{"compound": "ordered Sr1.5Ca0.5Zn", "space_group": "P4/mmm, no. 123", "system": "(110) slab, 10.9 Å thick film", "method": "optB88-vdW", "work function Φ [eV]": 1.47}
{"compound": "In3Ru", "system": "(100)-oriented slab, thickness ≈ 10 Å, Tl substituted for the outermost In", "method": "HISS", "remark": "doubtful: this k-mesh is coarse for a metal", "work function Φ [eV]": 4.09}
{"compound": "Cr2ScTe4", "space_group": "C2/m, no. 12", "system": "(001) slab, 18.4 Å thick film", "method": "DFT-LDA", "remark": "doubtful: it includes the strain energy of another functional's geometry", "E_surf [J m⁻²]": 1.06}
{"compound": "cadmium germanium nitride", "system": "(010)-oriented slab, around 14 Å in thickness, indices relative to the ordered structure's axes, outermost Cd exchanged for Mg", "method": "HISS", "calculated bandgap [eV]": 3.03}
{"compound": "BiSc6O12", "space_group": "R-3, no. 148", "system": "neutral native bismuth interstitial (Bi_{i}), 38-atom host supercell, chemical potentials taken from the elemental phases", "method": "MACE-MPA-0 (machine-learned potential)", "formation enthalpy [eV]": 0.37}
{"compound": "magnesium telluride", "space_group": "R-3m, no. 166", "system": "atomically thin sheet, 4L", "method": "r²SCAN+D3(BJ)", "CBM depth below vacuum [eV]": 3.09}
{"compound": "Cr", "space_group": "Pm-3n", "system": "Si substituting for Cr (14-fold site), 1 in 32", "method": "r²SCAN+rVV10", "mean density of states in a window of roughly ±0.4 eV centred on EF [states/eV per atom]": 0.722}
{"compound": "RuIr2NiAl4", "space_group": "P4mm", "system": "(110) surface, 8.4 Å film", "method": "r2SCAN meta-GGA", "E_surf [J m⁻²]": 2.20}
{"compound": "Sc3Ir2Ga4", "system": "(001) film, about 14 Å thick (on the ordered crystal's own axes), with Al for the outermost Ga", "method": "HSE06 hybrid DFT", "calculated bandgap [eV]": 0.00}
{"compound": "RuNiSrGe2", "space_group": "F222, no. 22", "method": "HSEsol", "remark": "doubtful: the cell and its end members may not have kept one structure", "mixing energy relative to SrRu2Ge2 and SrNi2Ge2 in the I4/mmm structure [meV/atom]": -13.20}
{"compound": "GaCrTaC", "space_group": "P-6m2, no. 187", "system": "neutral gallium-on-chromium antisite (Ga_{Cr}), periodic cell with 32 atoms", "method": "HSE06 hybrid DFT", "remark": "doubtful", "total magnetic moment per cell [Bohr magnetons]": 15.12}
{"compound": "Rh12Ti19Ta", "space_group": "I4/mmm, no. 139", "method": "HSE06 hybrid DFT", "mean density of states in a window of roughly ±0.4 eV centred on EF [states/eV per atom]": 0.547}
{"compound": "U2Fe2Sn", "space_group": "P4/mbm", "system": "(100) surface, 3.6 Å film", "method": "DFT-LDA", "mean density of states in a window of roughly ±0.2 eV centred on EF [states/eV per atom]": 2.457, "degree of spin polarisation around EF [%]": 57.71, "maximum atom-resolved spin moment [Bohr magnetons]": 1.378}
{"compound": "Sn2Ge2Si9C", "space_group": "Cm", "method": "HSE06 hybrid DFT", "mixing energy relative to Ge4Si9C and Sn4Si9C in the Cm structure [meV/atom]": 9.270}
{"compound": "Ni2Zr2Sb", "space_group": "P4/mbm, no. 127", "method": "MACE-MPA-0 (machine-learned potential)", "G_Hill [GPa]": 39.48, "E_Hill [GPa]": 106.9, "second-order elastic constant C11 [GPa]": 169.8, "second-order elastic constant C12 [GPa]": 88.01, "second-order elastic constant C13 [GPa]": 107.0, "second-order elastic constant C33 [GPa]": 154.3}
{"compound": "Ca2RaAs2", "space_group": "P-3m1, no. 164", "system": "(11-20) slab, 4.9 Å thick film", "method": "HSE06 hybrid DFT", "mean distance to the closest neighbouring atom [angstrom]": 2.933, "distance between the top and bottom atomic planes of the slab [angstrom]": 2.362, "smallest interatomic separation [angstrom]": 2.846}